* isolated Y⁰–Tc⁰ atom pair, lowest-lying state found, unrestricted orbitals: scalar-relativistic Hartree-Fock (remark: unlike r2SCAN's) net number of unpaired spins (0.4 Å apart) 2, net number of unpaired spins (1.6 Å apart) 2
* In2O3(111) (bixbyite, Ia-3, fluorinated surface, 3.4 F/nm²), reaction In(CH3)2* + F* + CH4(g) → In(CH3)3* + HF(g) at a top In atom (originally bonded to 3 O and 3 F), 1.78 nm² supercell: HSE06-D3(BJ)//r2SCAN+rVV10 (remark: not checked against measurements; a state may be metastable) reaction energy of the ligand's uptake 2.18 eV
* lone calcium (Ca) atom on free-standing monolayer h-BN with a six-atom vacancy (one ring) singly H-terminated at each of 6 rim atoms: HSE06+rVV10 on r2SCAN+rVV10 geometries (remark: the same calculation in r2SCAN+rVV10 missed its lab check) binding energy (at its deepest site, against the free atom, positive if bound) 0.19 eV, energy relative to the free atom (at the transition state for passing through) 1.66 eV, energy relative to an adatom on the pristine sheet (at its deepest site) 0.03 eV, energy relative to an adatom on the pristine sheet (at the transition state for passing through) 1.88 eV
* gas-phase reaction MoCp2 + SiH3OH → MoH(OSiH3)Cp2, second reactant: a molecular model of a lone silanol, in its smallest model; surface modeled: silica: ωB97X-D3(BJ) H-O distance (broken bond, in the product) 2.45 Å, H-O Mayer bond order (broken bond, in the product) 0.00, Mo-H distance (new bond in the product) 1.66 Å, Mo-H Mayer bond order (new bond in the product) 0.82, Mo-O distance (new bond in the product) 2.07 Å, Mo-O Mayer bond order (new bond in the product) 0.66
* gaseous AlMe2(NHMe): PBE0-D3(BJ) Al-C distance (centre to ligand) 1.955 Å, Al-N distance (centre to ligand) 1.776 Å, intrinsic atomic orbital charge on the central Al 1.16 e, Bader charge on the central Al 2.33 e
* SiO2 (amorphous, 4.1 surface OH per nm²), C atom (in C7H8OSi; bonded to 2 C and Si) of the adsorbed product of the step O-H* + O-SiPh(OMe)2* → (O)2SiPh(OMe)* + MeOH (earlier: SiPh(OMe)3 binds at O-H and loses OMe as MeOH), adsorbed at a surface density of 0.69 × 10¹⁴ per cm²: HSE06 ΔSCF on r2SCAN+rVV10 geometries (remark: not checked against measurements; one small patch, and a learned potential made the glass; the surface is metastable, as it has a lower form; the product may have lower forms) core-level C 1s binding-energy shift (relative to C bonded to 2 C and Si in gaseous SiPh(OMe)3) 0.34 eV
* gaseous RuH2Cl, name: chlorodihydridoruthenium: r2SCAN-D4//ωB97X-D3(BJ) (remark: not checked against measurements; a species has a lower, rearranged form; a ground state's spin is unsure) adiabatic ionization energy (the cation is rearranged) 8.28 eV
* a-Al2O3 with an OH site density of 7.2 sites/nm², reaction C3H9OSi* + H* → C3H10OSi at a full inhibitor layer of (diethylamino)trimethylsilane (bound by SiMe3(NEt2) + H* → SiC3H9* + C4H11N; 2.7 per nm²), surface cell area 1.11 nm²: rev-vdW-DF2//r2SCAN+rVV10 (remark: r2SCAN+rVV10 missed its lab check on layers' densities and losses; one patch of a glass that a learned potential made; the slab has a lower form) activation barrier 0.38 eV, reaction energy (to the adsorbed products) 0.23 eV, reaction energy (to the separated products) 1.17 eV, desorption energy of the gaseous product 0.94 eV
* amorphous Si3N4 film surface with NH2 and NH site densities of 4.3 and 4.3 nm⁻², respectively, C6H6 adsorbed, surface cell area 1.16 nm²: transition-state theory on r2SCAN+rVV10 (remark: not checked against measurements; one patch of a glass that a learned potential made; the slab has a lower form) Arrhenius activation energy of molecular desorption (250 °C) 0.42 eV, log10 of the prefactor of molecular desorption in s⁻¹ (250 °C) 15.0, log10 of the rate constant of molecular desorption in s⁻¹ (150 °C) 10.0, log10 of the rate constant of molecular desorption in s⁻¹ (250 °C) 10.9, log10 of the rate constant of molecular desorption in s⁻¹ (350 °C) 11.6, log10 of the rate constant of molecular desorption in s⁻¹ (450 °C) 12.0
* Langmuir–Hinshelwood step RhCl(PF3)2* + SiCl3* → Rh(PF3)2* + SiCl4* on the Si termination of RhSi(011) (structure type MnP, lattice constants b < a < c): rev-vdW-DF2 (remark: further bonds break past the saddle) Rh-Cl distance in the transition state (breaking bond) 2.82 Å, Cl-Si distance in the transition state (forming bond) 2.54 Å, magnitude of the transition state's imaginary frequency (rigid slab) 154 cm-1, net Bader charge on the adsorbate in the transition state -1.26 e, zero-point correction to the forward barrier -0.02 eV
* SiI3OCH(CH3)2* on Si-terminated TiSi2(021) (C49 phase, cell with a < c < b): detailed balance with unit sticking on r2SCAN+rVV10//rev-vdW-DF2 (remark: the same calculation in rev-vdW-DF2 missed its lab check on binding energies) log10 of the desorption rate constant in s⁻¹ (200 °C) 11.2, log10 of the desorption rate constant in s⁻¹ (300 °C) 12.3, log10 of the desorption rate constant in s⁻¹ (400 °C) 13.1
* aqueous cleavage of the Si-N bond of Si(OSi(OH)3)(OH)2-NHSiH3 (a cluster model of nitride with silica on it) by acid hydrolysis with H3O⁺, microsolvated by 3 extra waters, 1 mol/L etchant, associative route: PBE0-D3(BJ)/SMD//B3LYP-D4 (remark: this method missed its lab check; ωB97M-V's Si-N barriers are far below those from measured etch rates) Gibbs energy barrier at 25 °C (largest rise from the reactants or any minimum reached first) 38.7 kJ/mol, log10 of the Eyring rate per bond in s⁻¹ (25 °C, 1 mol/L of etchant) 6.0
* polar orthorhombic (Pca21) HfO2 with Ce on 6.25% of the cation sites, stress-free, one quasi-random Hf30Ce2O64 cell: LDA (remark: not checked against measurements) mean optical permittivity 5.34
* gas-phase reaction Zr(N(CH3)2)3Cp → ZrH(N(CH3)2)2Cp + CH3NCH2: rev-vdW-DF2//PBE0-D3(BJ) (remark: not checked against measurements) reaction enthalpy at 298 K 172.8 kJ/mol
* surface reaction Al(CH3CH(CH2)CH3)Cl2(ads) → AlCl2(ads) + CH3CH(CH2)CH3(ads) on CoAl(110), Al/Co-terminated: rev-vdW-DF2 (remark: this method missed its lab check; no saddle, as the path falls straight to the products) energy of the proposed path's top above the adsorbed reactant 0.12 eV, energy of the proposed path's top relative to the gas-phase reactant -1.89 eV
* β-gallium oxide, S_O center, Wyckoff position 4i, 3-fold coordinated by Ga, average bond length 1.91 Å: DD-RSH-CAM (remark: a further charge may be stable) highest stable charge 6 e, lowest stable charge 0.00 e
* AlN with an amorphous structure, one N2 molecule, guest in the most stable position of one cell, its centre 2.27 Å from the nearest atom of the empty glass, nearest guest–host pair N–Al at 2.11 Å: r2SCAN+rVV10 (remark: not checked against measurements; a learned potential made the glass; for the intact gas, which may also react with the glass; the gas is partly an ion, which semilocal DFT favours) solution energy (from the free gas, negative if bound) 3.01 eV, zero-point correction to the solution energy 0.07 eV
* polar orthorhombic (Pca21) ZrO2 with Ba on 6.25% of the cation sites and compensating vacancies on 3.12% of the O sites, (111) film at -2% biaxial strain, one quasi-random Zr30Ba2O62 cell: r2SCAN+rVV10 density 6.154 g/cm³, effective polar phonon frequency 299 cm-1
* hexagonal lanthanum oxide, (V_O + V_O) complex, charge -2, spin 1, on the O site with 6 La at a mean 2.73 Å and the O site with 4 La at a mean 2.39 Å, about Cs symmetry, nucleus: La with 5 O at 2.35 to 2.88 Å, 3.81 Å from the atom with the most spin, mean of 2 alike: DD-PBE0 on HSE06 geometries net spin on the atom (in its Voronoi cell) 0.170 electrons
* an extra Co atom in borosilicate glass with four B to 15 Si, mean over cells' lowest sites: PBEsol on r2SCAN geometries (remark: not checked against measurements; the glass is a bond-switching model) transition level above valence band (+2/+1) 1.31 eV
* gas-phase ligand exchange Rh(Me-amd)(CO)2 + BH3 → RhH(CO)2 + BH2N(C(CH3)(NCH3))(CH3), Me-amd: N,N'-dimethylacetamidinate: ωB97X-D3(BJ) transition-state entropy at 298 K and 1 bar (relative to the separated reactants, singlet path, step 2 of 2) -157.8 J/(mol K), zero-point contribution to the transition-state enthalpy (relative to the separated reactants, singlet path, step 2 of 2) 11.5 kJ/mol
* reaction AlH(CH3CH(CH3)O)* → Al(CH3CH(CH3)O)* + H* on Al-terminated Al3Ti(110): rev-vdW-DF2 (remark: this method missed its lab check) activation barrier from the adsorbed reactant 0.86 eV
* gaseous Pt(O2CH), name: (formato)platinum: ωB97M-V//ωB97X-D3(BJ) (remark: not checked against measurements; spin-contaminated; lacks the spin-orbit correction) vertical ionization energy 9.21 eV
* B20 cobalt monosilicide, Cd_Co center: RPBE (remark: not checked against measurements) lowest principal value of the elastic dipole (positive if it expands the crystal) 15.0 eV, middle principal value of the elastic dipole (positive if it expands the crystal) 15.0 eV, highest principal value of the elastic dipole (positive if it expands the crystal) 19.5 eV
* silicon (Si) in Fd-3m, no. 227, Fe_i at the 90° Shockley partial, Burgers vector 1/6⟨112⟩, line along ⟨110⟩, glide plane (111), core structure: glide set, with the double-period reconstruction, one defect per 15.4 Å of line: r2SCAN (remark: this method missed its lab check) binding energy to the dislocation (positive if they attract, Fermi level 0.07 eV above the valence band) 0.20 eV, binding energy to the dislocation (positive if they attract, Fermi level 0.59 eV above the valence band) 0.22 eV
* freestanding (010)-oriented Hf0.5Zr0.5O2 thin film 6 cation layers thick, cut from the ferroelectric orthorhombic Pca2_1 phase, P along c, Hf and Zr ordered on alternate planes, Cl substituted for 1 O per 27 Å² on each face, 2 Cl per O removed: HSE06 on r2SCAN+rVV10 geometries (remark: not checked against measurements; the k-mesh can miss a band edge) electron affinity (from the bulk band edge, mean of both faces) 3.95 eV
* three-step thermal ALD of PtSi (Pt(CH2CHCH2)2/SiH4/H2) on the Si termination of PtSi(011) (axis convention b < a < c), doses: 10 Pa for 2 s then 100 Pa for 10 s then 100 Pa for 10 s, with 5 s purges: a mean-field microkinetic model on r2SCAN+rVV10//rev-vdW-DF2 (worse than guessing on published processes) (remark: this model missed its lab check; growth from the precursor alone may be false; the model has no sink for the precursor's carbon, so any that stays limits growth; no sign that the precursor is stable; saturation is unsure, as dense layers rebuild the surface) highest temperature of the ALD window (scanned from 50 to 400 °C) 150 °C
* single Sb atom on free-standing monolayer 1H-WSe2 with a V_WSe6 vacancy complex (one W and its six Se neighbours missing), at its final position after adsorption: r2SCAN+rVV10 (remark: this method missed its lab check) distance from the sheet's mid-plane 0.00 Å
* bare WC(0001), ending in W, etch step SF6(g) → 3 F (each on 1 W) + SF3 (near the surface, with no covalent bond to it), where the SF3 is held as a cation (SF6 breaking its S-F bond), 0.88 nm² supercell: transition-state theory on rev-vdW-DF2//r2SCAN+rVV10 (remark: not checked against measurements) log10 of the rate of crossing the barrier in s⁻¹ (from the gas at 1 Torr, per free site, 600 °C) 4.5
* the aqueous cleavage of the Si-O bond of Si(OH)F2-OSi(OH)3 (a cluster model of SiO2) by acid hydrolysis with H3O⁺, 3 further explicit waters, etchant at 1 mol/L, associative path: r2SCAN-D4/SMD//B3LYP-D4 (remark: this method missed its lab check; probably too high, as the hydronium must stay beside the bond) Gibbs energy of the third intermediate relative to the separated reactants (adduct, 25 °C) 53.6 kJ/mol, Gibbs energy of the fourth transition state relative to the separated reactants (Si-O breaks, 25 °C) 64.8 kJ/mol, Gibbs energy of the product complex relative to the separated reactants (25 °C) 36.4 kJ/mol
* CH3CH2CH* on ScSi(010) (Sc/Si termination, cell with c < a < b): optB88-vdW//rev-vdW-DF2 (remark: the same calculation in rev-vdW-DF2 missed its lab check) formation energy (against CH4(g) and H2(g)) 2.31 eV
* SiH2Cl2 on Ni/Si-terminated NiSi(111): optB88-vdW//rev-vdW-DF2 (remark: the same calculation in rev-vdW-DF2 missed its lab check on binding energies) harmonic free energy of adsorption at 10 Pa (200 °C) 0.67 eV, harmonic free energy of adsorption at 10 Pa (300 °C) 0.90 eV, harmonic free energy of adsorption at 10 Pa (400 °C) 1.12 eV